DFT results

formula & case & functional & remark & result \\
\hline
NH(a) → H(a) + N(a) on the Mo(110) surface with a preadsorbed NH layer of areal density 12.5 nm⁻² & 1.12 nm² cell & optB88-vdW//rev-vdW-DF2 & the same calculation in rev-vdW-DF2 missed its lab check on clean surfaces' barriers; the layer rearranges into a higher form than its reference, and a lower one may exist & activation barrier from the adsorbed reactant 1.43 eV \\
TiH(NH)F* dissociation into TiHF* and NH* on the N/Ti-terminated TiN(100) surface & - & RPBE//rev-vdW-DF2 & the saddle has no imaginary mode on a rigid slab & activation barrier from the adsorbed reactant 2.32 eV \\
breakdown of Ru(PF3)3 already adsorbed on ruthenium (0001) into Ru(PF3)2* and PF3* & - & RPBE//rev-vdW-DF2 & an earlier saddle may be higher & activation barrier from the adsorbed reactant 0.57 eV \\
PF3(a) → PF2(a) + F(a) on the Rh(211) facet & - & RPBE//rev-vdW-DF2 & - & activation barrier from the adsorbed reactant 1.04 eV; energy of the transition state relative to the gas-phase reactant -0.32 eV \\
Si(CH3)(OC(CF3)(CHC(CF3)(O)))* → SiOC(CF3)(CHC(CF3)(O))* + CH3* on Cu(111) & - & optB88-vdW//rev-vdW-DF2 & the same calculation in rev-vdW-DF2 missed its lab check & activation barrier from the adsorbed reactant 1.65 eV \\
surface decomposition of RuO3* to RuO2* + O* on the Al termination of RuAl(100) & - & optB88-vdW//rev-vdW-DF2 & the same calculation in rev-vdW-DF2 missed its lab check & activation barrier from the adsorbed reactant 0.31 eV; energy of the transition state relative to the gas-phase reactant -6.48 eV \\
surface decomposition of TaF2* to TaF* + F* on the Si termination of TaSi2(10-12) & - & r²SCAN+rVV10//rev-vdW-DF2 & the same calculation in rev-vdW-DF2 missed its lab check & activation barrier from the adsorbed reactant 0.22 eV \\
reaction cod* → cyclo[CCH2CH2CHCHCH2CH2CH]* + H* on Al-terminated θ-CuAl2(001) & cod: 1,5-cyclooctadiene & rev-vdW-DF2 & this method missed its lab check & activation barrier from the adsorbed reactant 1.35 eV; energy of the transition state relative to the gas-phase reactant 0.06 eV \\
*AlH3Cl → *AlH2Cl + *H on the Al/Ir-terminated IrAl(110) facet & - & r²SCAN+rVV10//rev-vdW-DF2 & the same calculation in rev-vdW-DF2 missed its lab check; a bond is so stretched that an adsorbate may be little more than its pieces; the barrier may be too low, as DFT didn't follow the whole path & activation barrier from the adsorbed reactant 0.18 eV \\
CCC* → C2* + C* on Ni/Si-terminated NiSi(111) & - & optB88-vdW//rev-vdW-DF2 & the same calculation in rev-vdW-DF2 missed its lab check; a much lower path may exist & activation barrier from the adsorbed reactant 2.07 eV \\
the reaction Al(CH3)Cl* → Al(CH3)* + Cl* on Al-terminated Al3Ta(110) & - & r²SCAN+rVV10//rev-vdW-DF2 & the same calculation in rev-vdW-DF2 missed its lab check; the top lies below the separated reactants or products & activation barrier from the adsorbed reactant 0.41 eV \\
the reaction Si2H6* → SiH3SiH2* + H* on Si-terminated hexagonal MoSi2(10-11) & - & optB88-vdW//rev-vdW-DF2 & the same calculation in rev-vdW-DF2 missed its lab check; the saddle is mainly another motion than the bond's breaking & activation barrier from the adsorbed reactant 0.26 eV; energy of the transition state relative to the gas-phase reactant -0.20 eV \\